Computed values

CdBi2HfO6 in R3 was studied in GGA-PBEsol, where its ΔH_f equals -1.88 eV per atom.